First-principles data

When Cs5RbBr6 (P-3m1, No. 164) (lattice fixed to that of Cs5RbCl6) is calculated with DFT-PBEsol, the average nearest-neighbour interatomic distance is 3.408 Å and the average Br-site bond length (6 nearest neighbors) is 3.420 Å.
We ran DFT-r2SCAN on a sheet of InGa5Te6 (+1.2% biaxial strain in its plane) and found that its average nearest-neighbour interatomic distance is 2.591 Å, its height difference Δz between the highest and lowest atoms is 5.487 Å, its minimum distance from In to its nearest neighbors is 2.591 Å and its longest In–X distance (X = first-shell neighbor) is 2.842 Å.
We ran DFT-PBE on WTiO4 (C2/m, No. 12) (-1.5% (001) biaxial strain, out-of-plane dimension fixed) and found that its average nearest-neighbour interatomic distance is 1.944 Å, its minimum distance from Ti to its nearest neighbors is 1.908 Å and its longest Ti–X distance (X = first-shell neighbor) is 1.977 Å.
We ran rev-vdW-DF2 on Pb2ZnI6 (P3m1, No. 156) (lattice fixed to that of Pb2CdI6) and found that its average nearest-neighbour interatomic distance is 3.153 Å and its average Zn-site bond length (6 nearest neighbors) is 2.983 Å.
We ran rev-vdW-DF2 on Al2PI (P-6m2, No. 187) (lattice fixed to that of Al2PBr) and found that its average nearest-neighbour interatomic distance is 2.480 Å and its I-site bond distance averaged over the first neighbor shell is 2.633 Å.
When TaNb2C3 (P3m1, No. 156) (lattice fixed to that of TaNb2N3) is calculated with DFT-PBEsol, the average nearest-neighbour interatomic distance is 2.038 Å and the average C-site bond length (4 nearest neighbors) is 2.047 Å.
When a sheet of HfVSe4 (+4% biaxial strain in its plane) is calculated with DFT-PBEsol, the average nearest-neighbour interatomic distance is 2.561 Å, the height difference Δz between the highest and lowest atoms is 3.090 Å, the minimum distance from Hf to its nearest neighbors is 2.648 Å and the longest Hf–X distance (X = first-shell neighbor) is 2.660 Å.
We ran DFT-PBE on a sheet of Bi2Se2Te (-0.75% biaxial strain in its plane) and found that its average nearest-neighbour interatomic distance is 2.962 Å, its height difference Δz between the highest and lowest atoms is 7.370 Å, its minimum distance from Te to its nearest neighbors is 3.261 Å and its longest Te–X distance (X = first-shell neighbor) is 3.261 Å.
When PbTiSb2 (R3m) (-3.6% uniaxial strain along [0001], other dimensions held) is calculated with DFT-PBE, the average nearest-neighbour interatomic distance is 2.731 Å, the minimum distance from Sb to its nearest neighbors is 2.598 Å and the longest Sb–X distance (X = first-shell neighbor) is 2.714 Å.
We ran DFT-PBEsol on InGa5N6 (P31m, No. 157) (+2% (10-10) biaxial strain, out-of-plane dimension fixed) and found that its average nearest-neighbour interatomic distance is 1.983 Å, its minimum distance from Ga to its nearest neighbors is 1.946 Å and its longest Ga–X distance (X = first-shell neighbor) is 2.004 Å.
We ran DFT-r2SCAN on CsTe2O6 (Fd-3m, No. 227) (lattice fixed to that of CsSe2O6) and found that its average nearest-neighbour interatomic distance is 2.004 Å and its average Te-site bond length (6 nearest neighbors) is 1.889 Å.
When a 2D slab of WTe2 (uniaxial strain of -1.5% parallel to the shortest primitive vector) is calculated with DFT-PBEsol, the average nearest-neighbour interatomic distance is 2.706 Å, the height difference Δz between the highest and lowest atoms is 3.645 Å, the minimum distance from W to its nearest neighbors is 2.706 Å, the longest W–X distance (X = first-shell neighbor) is 2.716 Å and the in-plane lateral strain is 0.213 %.
We ran rev-vdW-DF2 on NiBN2 (P-6m2, No. 187) (lattice fixed to that of FeBN2) and found that its average nearest-neighbour interatomic distance is 1.630 Å and its average Ni-site bond length (3 nearest neighbors) is 1.630 Å.
When Ga2Al5As7 (C2, No. 5) (+3% (100) biaxial strain, out-of-plane dimension fixed) is calculated with DFT-PBEsol, the average nearest-neighbour interatomic distance is 2.503 Å, the minimum distance from Ga to its nearest neighbors is 2.509 Å and the longest Ga–X distance (X = first-shell neighbor) is 2.527 Å.
When Sr2PtSeO6 (I4/m) (on the lattice of Sr2PtTeO6) is calculated with DFT-PBE, the average nearest-neighbour interatomic distance is 2.180 Å and the average Se-site bond length (6 nearest neighbors) is 2.062 Å.
We ran DFT-PBE on CdTiO3 (R3c) (on the lattice of MnTiO3) and found that its average nearest-neighbour interatomic distance is 1.925 Å and its average Cd-site bond length (6 nearest neighbors) is 2.317 Å.
When a 2D slab of CrOBr is calculated with DFT-PBEsol, the average nearest-neighbour interatomic distance is 2.128 Å, the height difference Δz between the highest and lowest atoms is 5.320 Å, the lattice constant a is 3.257 Å, the length of lattice vector b is 3.835 Å and the average Cr-site bond length (4 nearest neighbors) is 2.000 Å.
When NbW6MoPt4 (Pm, No. 6) (+2% (010) biaxial strain, out-of-plane dimension fixed) is calculated with DFT-PBEsol, the average nearest-neighbour interatomic distance is 2.714 Å, the minimum distance from Pt to its nearest neighbors is 2.675 Å and the longest Pt–X distance (X = first-shell neighbor) is 3.107 Å.
We ran DFT-PBEsol on β-quartz SiO2 (-3.6% (11-20) biaxial strain, out-of-plane dimension fixed) and found that its average nearest-neighbour interatomic distance is 1.589 Å, its minimum distance from O to its nearest neighbors is 1.588 Å and its longest O–X distance (X = first-shell neighbor) is 1.593 Å.
When Sr2RuPbO6 (I4/m, No. 87) (lattice fixed to that of Sr2RuSnO6) is calculated with DFT-PBEsol, the average nearest-neighbour interatomic distance is 2.067 Å and the average Pb-site bond length (6 nearest neighbors) is 2.147 Å.
When HfZr2SiO8 (Amm2, No. 38) (lattice fixed to that of HfZr2TiO8) is calculated with DFT-PBEsol, the average nearest-neighbour interatomic distance is 1.940 Å and the average Si-site bond length (4 nearest neighbors) is 1.855 Å.
We ran DFT-PBE on Ru2NiAl3 (Pmmm, No. 47) (+2.25% uniaxial deformation along [100], cell otherwise fixed) and found that its average nearest-neighbour interatomic distance is 2.558 Å, its minimum distance from Ru to its nearest neighbors is 2.519 Å and its longest Ru–X distance (X = first-shell neighbor) is 3.101 Å.
When TiRuO4 (P21/c) (+3% biaxial strain in the (010) plane, other dimensions held) is calculated with DFT-PBE, the average nearest-neighbour interatomic distance is 2.009 Å, the minimum distance from O to its nearest neighbors is 2.008 Å and the longest O–X distance (X = first-shell neighbor) is 2.132 Å.
We ran DFT-PBEsol on C14 ZrMn2 (P63/mmc) (+1.5% uniaxial strain along [11-20], other dimensions held) and found that its average nearest-neighbour interatomic distance is 2.559 Å, its minimum distance from Mn to its nearest neighbors is 2.395 Å and its longest Mn–X distance (X = first-shell neighbor) is 2.506 Å.
When Ba4Sb3 (I-43d) (on the lattice of Ba4Bi3) is calculated with DFT-PBEsol, the average nearest-neighbour interatomic distance is 3.515 Å and the average Sb-site bond length (8 nearest neighbors) is 3.648 Å.
We ran DFT-PBEsol on Pb3SnRu2O9 (P4/mmm, No. 123) (+4.5% (001) biaxial strain, out-of-plane dimension fixed) and found that its average nearest-neighbour interatomic distance is 2.188 Å, its minimum distance from O to its nearest neighbors is 1.928 Å and its longest O–X distance (X = first-shell neighbor) is 2.081 Å.
We ran DFT-PBE on Li2TaNbO6 (R-3, No. 148) (+2% (0001) biaxial strain, out-of-plane dimension fixed) and found that its average nearest-neighbour interatomic distance is 2.024 Å, its minimum distance from Ta to its nearest neighbors is 2.010 Å and its longest Ta–X distance (X = first-shell neighbor) is 2.010 Å.
When TiSiC2 (P3m1, No. 156) (+2% (0001) biaxial strain, out-of-plane dimension fixed) is calculated with DFT (LDA), the average nearest-neighbour interatomic distance is 1.938 Å, the minimum distance from Ti to its nearest neighbors is 1.981 Å and the longest Ti–X distance (X = first-shell neighbor) is 2.068 Å.
We ran DFT-PBE on MgZnO2 (Cm, No. 8) ([100], [010] shear strain component = +1.5%) and found that its average nearest-neighbour interatomic distance is 1.990 Å, its minimum distance from Zn to its nearest neighbors is 1.994 Å and its longest Zn–X distance (X = first-shell neighbor) is 2.022 Å.
When LaCuOSe (P4/nmm, No. 129) (lattice fixed to that of LaCuOTe) is calculated with DFT-r2SCAN, the average nearest-neighbour interatomic distance is 2.503 Å and the average Se-site bond length (4 nearest neighbors) is 2.584 Å.
We ran DFT-PBEsol on LaTaO4 (P-4m2, No. 115) (lattice fixed to that of LuTaO4) and found that its average nearest-neighbour interatomic distance is 2.137 Å.
When a 2D slab of NbS2 is calculated with DFT-PBE, the average nearest-neighbour interatomic distance is 2.483 Å, the height difference Δz between the highest and lowest atoms is 3.122 Å, the lattice constant a is 3.345 Å and the average Nb-site bond length (6 nearest neighbors) is 2.483 Å.